DFT results

| Formula | Space group | Functional | Result |
|---|---|---|---|
| Ba3ScSn2O9 | P-3m1, trigonal | DFT (r2SCAN) | Sn–O nearest-neighbor distance 2.05 Å; Sc–O nearest-neighbor distance 2.10 Å; Ba–O nearest-neighbor distance 2.93 Å |
| ZnGa6Sn2 | C2/m | DFT (r2SCAN) | ħω_p (intraband, unscreened) 6.82 eV; minimum Drude plasma frequency over polarization directions 6.09 eV; lowest plasmon frequency 13.44 eV; Q_LSP (−ε′/ε″) at 633 nm 0.98; absorptance averaged over the solar spectrum in the opaque limit 20 %; daylight transmittance of a 10 nm film 13 % |
| KBi2 | Fd-3m | r2SCAN+rVV10 | σ_abs/V for a small spherical nanoparticle in water at λ = 400–700 nm 48 μm²/μm³; σ_abs/V for a small spherical nanoparticle in water at λ = 700–1350 nm 1.2 μm²/μm³ |
| Sr2Rh4Ge3Sb | P-4m2, tetragonal | DFT (r2SCAN) | cell volume per atom 20 A^3/atom |
| ordered Sr0.5Ca0.5Y | P4mm, tetragonal | DFT (r2SCAN) | magnetic moment on the calcium atom -0.10 μ_B |
| Mg2Pd9As | P4/mmm, tetragonal | DFT (r2SCAN) | reflectivity (450 nm) 62 %; reflectivity (550 nm) 62 %; reflectivity (633 nm) 62 %; reflectivity (650 nm) 63 % |
| delafossite LaCuO2 | R-3m | hybrid DFT (HSE06) | computed E_g (direct) 3.93 eV; computed energy gap including spin-orbit interaction 3.81 eV |
| LaFeWO6 | Pc | r2SCAN+U | mean Bader charge on lanthanum atoms 2.20 e; mean Bader charge on iron atoms 1.98 e; mean Bader charge on tungsten atoms 3.20 e; mean Bader charge on oxygen atoms -1.23 e |